First-principles data

r2SCAN on r2SCAN+rVV10 geometries run on t-Hf0.5Zr0.5O2 (112) slab in vacuum (P42/nmc, 8 cation layers), indexed on a 3.6 × 3.6 × 5.2 Å cell, Hf and Zr in alternate planes, with 1 NH3 taken up on each face per 37 Å² cell (remark: not checked against measurements; it may have no barrier to the lower form; only metastable) finished: surface energy (mean of both faces, relative to the crystal and free NH3 at 0 K) = 1.00 J/m2, energy relative to the bulk monoclinic (P21/c) phase and free NH3 at 0 K = 401.0 meV per cation
r2SCAN on r2SCAN+rVV10 geometries run on isolated slab with 8 metal-atom layers built from bulk P21/c ZrO2 in the (101) orientation, with 3 H2O taken up on each face per 42 Å² cell (remark: the same calculation in r2SCAN+rVV10 missed its lab check) finished: surface energy (mean of both faces, relative to the crystal and free H2O at 0 K) = -0.01 J/m2, energy change from the bare film (per H2O taken up, negative if favorable) = -1.475 eV